First-principles data

Si-I, S–Se complex (SSi–SeSi), charge +1, spin 1/2, about C3v symmetry, nucleus: Si with 4 Si at 2.35 to 2.37 Å, 3.79 Å from the atom with the most spin, mean of 6 alike; PBEsol on HSE06 geometries (remark: probably depends on the cell's size; sensitive to the k-mesh); spin density integrated over the atom's Voronoi cell: 0.009 electrons
HfO2 (Pca21), Sr–H complex (Sr_Hf–H_i), charge 0, spin 1/2, about C1 symmetry, nucleus: Hf with 7 O at 2.02 to 2.24 Å, 3.1 Å from the atom with the most spin; r2SCAN on HSE06 geometries (remark: this charge is never the stable one; the electron may be partly the host's own); spin density integrated over the atom's Voronoi cell: -0.005 electrons
4H-SiC, Sc–vacancy complex (ScSi–VC), 4H polytype, charge 0, spin 1/2, on the hexagonal site of C and the quasi-cubic site of Si, about Cs symmetry, nucleus: Si with 4 C at 1.88 to 1.89 Å, 6.28 Å from the atom with the most spin, mean of 2 alike; PBEsol on HSE06 geometries; spin density integrated over the atom's Voronoi cell: 0.010 electrons
monoclinic ZrO2, Hf–Ta complex (HfZr–TaZr), charge 0, spin 1/2, about C1 symmetry, nucleus: Zr with 7 O at 2.05 to 2.29 Å, 3.44 Å from the atom with the most spin; PBEsol on HSE06 geometries; spin density integrated over the atom's Voronoi cell: 0.020 electrons
θ-Al2O3 (C2/m), N on O's site next to a vacancy of Al, charge -1, spin 1/2, on the Al site with 4 O at a mean 1.77 Å and the O site with 3 Al at a mean 1.79 Å, about C1 symmetry, nucleus: Al with 5 O at 1.82 to 1.97 Å and 1 N at 2.02 Å, part of the defect, 2.02 Å from the atom with the most spin; HSE (remark: this charge is never the stable one); spin density integrated over the atom's Voronoi cell: 0.001 electrons; local s-channel spin population (PAW-sphere projection): -0.001 electrons; local p-channel spin population (PAW-sphere projection): -0.001 electrons; Nd↑ − Nd↓ in the atom's PAW sphere: 0.001 electrons
zinc-blende GaAs (F-43m), C on As's site next to a vacancy of As, charge -1, spin 1/2, about C1 symmetry, nucleus: Ga with 4 As at 2.45 to 2.46 Å, 4.14 Å from the atom with the most spin; DD-PBE0 on HSE06 geometries (remark: this charge is never the stable one); spin density integrated over the atom's Voronoi cell: 0.027 electrons
HfZrO4 (Pc), Si on Hf's site next to Si on Hf's site, polar orthorhombic phase, Hf and Zr in alternate (001) planes, charge -1, spin 1/2, about C1 symmetry, nucleus: Hf with 7 O at 2.01 to 2.27 Å, 3.42 Å from the atom with the most spin; r2SCAN on HSE06 geometries (remark: this charge is never the stable one); spin density integrated over the atom's Voronoi cell: 0.077 electrons
bixbyite Y2O3, oxygen–yttrium divacancy (VO–VY), charge -2, spin 1/2, on the Y site with 6 O at a mean 2.28 Å, about C1 symmetry, nucleus: O with 4 Y at 2.22 to 2.34 Å, 4.29 Å from the atom with the most spin; r2SCAN on HSE06 geometries; spin density integrated over the atom's Voronoi cell: 0.047 electrons
cubic In2O3, Mg–F complex (Mg_In–F_i), charge -1, spin 1/2, on the In site with 6 O at a mean 2.18 Å, about C1 symmetry, nucleus: F with 2 In at 2.13 to 2.16 Å and 1 O at 2.33 Å, part of the defect, 2.33 Å from the atom with the most spin; r2SCAN on HSE06 geometries (remark: a lower, rearranged state exists); spin density integrated over the atom's Voronoi cell: 0.057 electrons
tetragonal rutile SnO2, F–Ga complex (FO–GaSn), charge +1, spin 1/2, about Cs symmetry, nucleus: F with 2 Sn at 2.14 to 2.15 Å and 1 Ga at 2.36 Å, part of the defect, 3.17 Å from the atom with the most spin; r2SCAN on HSE06 geometries; spin density integrated over the atom's Voronoi cell: -0.001 electrons
A-type La2O3, Si–H complex (Si_La–H_i), charge +1, spin 1/2, about C1 symmetry, nucleus: La with 7 O at 2.33 to 2.80 Å and 1 H at 2.79 Å, with the most spin; HSE (remark: this charge is never the stable one; probably depends on the cell's size); spin density integrated over the atom's Voronoi cell: 0.146 electrons; local s-channel spin population (PAW-sphere projection): 0.002 electrons; local p-channel spin population (PAW-sphere projection): 0.007 electrons; Nd↑ − Nd↓ in the atom's PAW sphere: 0.053 electrons; f-projected spin magnetization within the atom's PAW sphere: 0.012 electrons
monoclinic Ga2O3, Al–Ti complex (AlGa–TiGa), charge 0, spin 1/2, on the Ga site with 6 O at a mean 2.00 Å and the Ga site with 6 O at a mean 2.00 Å, about C1 symmetry, nucleus: Ti with 6 O at 1.96 to 2.15 Å, part of the defect and with the most spin; PBEsol on HSE06 geometries; spin density integrated over the atom's Voronoi cell: 0.676 electrons